r²SCAN+rVV10 predicts that tetragonal Ag2MgGeS4 in I-4 has a net spin moment of 0.00 μ_B/atom.
DFT (r2SCAN) predicts that triclinic Mn15Co21Zn2 in P-1 has a theoretical density of 8.18 g/cc, an energy relative to competing phases of 68 meV atom⁻¹, a cohesive energy E_c of 4.06 eV/atom and a DOS at E_F of 0.64 per eV per atom.
the study of a defect (r²SCAN+rVV10, against HSE06's band edges) gives Al on Zn's site in Mg2Cd5Zn2S9 in C2 a defect formation energy E_f (E_F at midgap, most favorable chemical potentials) of -0.62 eV.
r²SCAN+rVV10 gives orthorhombic Ba2CaH6 in Cmce a mean atomic volume of 18.6 Å³ per atom.
DFT (r2SCAN) gives tetragonal LuW2Mo in P4/nmm an enthalpy of formation of 0.09 eV/atom.
DFT (r2SCAN) gives rhombohedral Zr3Al2N2 in R-3m an enthalpy of formation of -1.15 eV/atom.
r²SCAN+rVV10 gives trigonal Hf2Ta5Ge2C6 in P-3m1 a weighted surface energy of the Wulff shape of 1.72 J m⁻², a relative area of the most exposed facet family in the Wulff construction of 51 %, a flatness of the equilibrium crystal habit of 2.19, an elongation of the equilibrium crystal shape of 1, an equilibrium crystal shape (ECS) sphericity Ψ of 0.78 and an E_f of a 5 nm nanoparticle of -0.522 eV/atom.
DFT (r2SCAN) predicts that a (110) slab of tetragonal RuPtGa3 in I4mm has a WF of 4.68 eV.
hybrid DFT (HSE06) gives monoclinic Ca2Pb3O8 in C2/m a theoretical minimum direct band gap of 2.64 eV.
hybrid DFT (HSE06) predicts that trigonal InSbSe in P3m1 has a theoretical minimum direct band gap of 0.05 eV and a theoretical E_g (with SOC) of 0.00 eV.
DFT (r2SCAN) gives a (211) slab of half-Heusler LiGaSn in F-43m a surface energy per unit area of 0.70 J m⁻².
DFT (r2SCAN) gives MnP-type rhodium silicide an incompressibility of 212 GPa.
DFT (r2SCAN) predicts that a (0001) slab of hexagonal YNi2Zn3 in P6/mmm (NSP calculation) has a surface energy per unit area of 1.56 J m⁻².
DFT (r2SCAN) gives a (103) slab of tetragonal Fe2RhAl2 in I4/mmm a surface energy per unit area of 2.12 J m⁻².
DFT (r2SCAN) gives Sc2CoGa in P4/mmm a G of 62 GPa and a Young's modulus E of 153 GPa.
DFT (r2SCAN) predicts that Ruddlesden-Popper Sr2HfO4 has an enthalpy of formation of -3.43 eV/atom.
DFT (r2SCAN) predicts that orthorhombic La9B3C6I5 in Pmmn has a mean atomic volume of 24.4 Å³ per atom.
hybrid DFT (HSE06) gives Tm2Te2Se in R-3m (remark: 4f levels left out) a theoretical bandgap of 1.44 eV.
DFT-PBEsol gives a (01-15) slab of rhombohedral Co2Ga2SnGe in R3m (NSP calculation) a surface energy per unit area of 1.15 J m⁻².
r²SCAN+rVV10 predicts that monoclinic Ge3SeS2 in C2/m has an elongation of the equilibrium crystal shape of 1.01, a flatness of the equilibrium crystal habit of 2.34, a relative area of the most exposed facet family in the Wulff construction of 49 %, a weighted surface energy of the Wulff shape of 0.24 J m⁻², an E_f of a 5 nm nanoparticle of -0.208 eV/atom and an equilibrium crystal shape (ECS) sphericity Ψ of 0.81.
r²SCAN+rVV10 predicts that NaBa3Cu3P3 in R3m has a theoretical density of 4.69 g/cc, an energy relative to competing phases of 123 meV atom⁻¹, a cohesive energy E_c of 3.80 eV/atom and a DOS at E_F of 0.30 per eV per atom.
r²SCAN, from the Fermi surface gives hexagonal Nb2FeAl3 in P6_3/mmc a ⟨ħω_p⟩ of 2.39 eV.
r²SCAN+rVV10 predicts that trigonal SrIr2As2 in P3_221 (temperature: 300) has a r2SCAN-BTE phonon thermal conductivity at room temperature, maximised over all directions of 4.13 W m-1 K-1, a mean κ_lat at room temperature with no phonon–isotope scattering (r2SCAN phonon BTE) of 2.81 W m-1 K-1, a τ_4ph⁻¹/τ_tot⁻¹ for heat-carrying modes (r2SCAN-BTE, T = 300 K) of 3.1 %, a κ-weighted median phonon MFP (r2SCAN, BTE, 300 K) of 50.8 nm, a lattice thermal conductivity κ_a at room temperature from r2SCAN BTE calculations of 2.14 W m-1 K-1 and a lattice thermal cond. κ_latt ∥ b (T = 300 K, r2SCAN, Boltzmann eq.) of 2.14 W m-1 K-1.
DFT (r2SCAN) predicts that a (211) slab of cubic AcAlO3 in Pm-3m has a surface energy per unit area of 1.55 J m⁻².
DFT (r2SCAN) predicts that tetragonal Hf2N2Po in P4_2/nmc has a G of 45 GPa and a Young's modulus E of 120 GPa.
DFT-PBEsol gives rhombohedral Ni8IrAl8Si2 in R-3m an incompressibility of 174 GPa.
DFT (r2SCAN) gives rhombohedral AcMo6S8 in R-3 an enthalpy of formation of -1.13 eV/atom.
DFT (r2SCAN) gives monoclinic Li7MgGa3Al4O15 in C2/m a mean atomic volume of 8.4 Å³ per atom.
hybrid DFT (HSE06) predicts that rhombohedral BiAlO3 has a theoretical bandgap of 4.14 eV.
r²SCAN+D4 gives BiRhTe in P3m1 a net spin moment of 0.00 μ_B/atom.
r²SCAN+rVV10 gives tetragonal aluminum thiophosphate (AlPS4) in P-42c a G of 11 GPa and a Young's modulus E of 28 GPa.
r²SCAN+rVV10 gives a neutral Ag vacancy in CsAgPt3Se4 in P6/mmm a change in total supercell magnetisation on introducing a vacancy of 0.00 μB.